DFT results

Calculations on Sr2Zn3Ga5 in P-4m2 with DFT-r2SCAN yield a lattice constant a of 4.341 angstrom and a c of 10.82 angstrom.
With DFT-r2SCAN, we obtain for Hg substituting for Ag (14-fold site) in Mg4Au2Ag3 in P-3m1 (1 in 12) a lattice constant a of 4.621 angstrom, a c of 8.702 angstrom, an average distance from the impurity site to the 14 nearest atoms of 3.107 angstrom and a relative change in volume per atom of 0.802 %.
With DFT-r2SCAN, we obtain for Bi substituting for Te in YAsTe in Pnma (1 in 8) (remark: doubtful: the cells may differ in a second way, such as a distortion that only some of them made, so their differences needn't come from the stated change) a lattice constant a of 18.16 angstrom, a unit cell dimension b of 4.121 angstrom, a c of 4.120 angstrom, an average distance from the impurity site to the 5 nearest atoms of 3.201 angstrom and a relative change in volume per atom of 0.037 %.
Calculations on Cl_{Se} in Rh2AgSe4 in I41/amd (1 in every 16 substituted) with DFT-r2SCAN yield a lattice constant a of 7.480 angstrom, a c of 10.60 angstrom, an average distance from the impurity site to the 4 nearest atoms of 2.581 angstrom and a relative change in volume per atom of 0.151 %.
Calculations on Ag7In3 in C2/m with DFT-r2SCAN yield a lattice constant a of 15.12 angstrom, a unit cell dimension b of 4.263 angstrom, a c of 5.922 angstrom, a density of 9.784 g/cm3, an average nearest-neighbor distance of 2.913 angstrom and a lattice angle β of the conventional cell of 102.0 °.
With DFT-r2SCAN, we obtain for Zr_{Ti} in TiW7 in Im-3m (1 in every 4 substituted) a lattice constant a of 6.345 angstrom, an average distance from the impurity site to the 8 nearest atoms of 2.780 angstrom and a relative change in volume per atom of 0.917 %.
With DFT-r2SCAN, we obtain for La_{Ba} (14-fold site) in Ba5P4 in Cmce (1 in every 20 substituted) a lattice constant a of 16.51 angstrom, a unit cell dimension b of 8.384 angstrom, a c of 8.466 angstrom, an average distance from the impurity site to the 14 nearest atoms of 3.659 angstrom and a relative change in volume per atom of -1.052 %.
With DFT-PBEsol, we obtain for Hg_{Al} (next to 6 Al and 6 Co) in Co3CuAl3 in R3m (x_Hg = 16.7%) a lattice constant a of 2.695 angstrom, a c of 42.83 angstrom, an average distance from the impurity site to the 12 nearest atoms of 2.737 angstrom and a relative change in volume per atom of 4.425 %.
With DFT-r2SCAN, we obtain for Zr_{V} in Nb2VMo in F-43m (1 in every 8 substituted) a lattice constant a of 6.402 angstrom, an average distance from the impurity site to the 8 nearest atoms of 2.844 angstrom and a relative change in volume per atom of 1.618 %.
Calculations on Se substituting for Cd in CdO in Fm-3m (1 in 16) with DFT-r2SCAN yield a lattice constant a of 4.751 angstrom, an average distance from the impurity site to the 6 nearest atoms of 2.191 angstrom and a relative change in volume per atom of 2.916 %.
Calculations on Ta5WMo6 in Immm with DFT-r2SCAN yield a lattice constant a of 4.531 angstrom, a unit cell dimension b of 6.410 angstrom, a c of 13.61 angstrom, a density of 13.98 g/cm3, an average nearest-neighbor distance of 2.764 angstrom and a shortest interatomic distance d_min of 2.756 angstrom.
With DFT-r2SCAN, we obtain for Cd_{In} (site 1 of 7) in In7As2Sb5 in P1 (1 in every 14 substituted) a lattice constant a of 4.491 angstrom, a unit cell dimension b of 10.21 angstrom, a c of 11.17 angstrom, an average distance from the impurity site to the 4 nearest atoms of 2.793 angstrom and a relative change in volume per atom of -0.573 %.
With DFT-r2SCAN, we obtain for Ir_{Ta} in Ba3SrTa2O9 in P-3m1 (1 in every 4 substituted) a lattice constant a of 5.948 angstrom, a c of 7.514 angstrom, an average distance from the impurity site to the 6 nearest atoms of 1.984 angstrom and a relative change in volume per atom of -1.219 %.
With DFT-PBEsol, we obtain for ScZrAuZn in P4mm a lattice constant a of 3.326 angstrom and a c of 6.660 angstrom.
With DFT-r2SCAN, we obtain for Y5CN4 in R-3m a lattice constant a of 3.470 angstrom and a c of 43.25 angstrom.
With DFT-r2SCAN, we obtain for Fe2Pd6Au in Fmmm a lattice constant a of 3.929 angstrom, a unit cell dimension b of 11.44 angstrom and a c of 11.80 angstrom.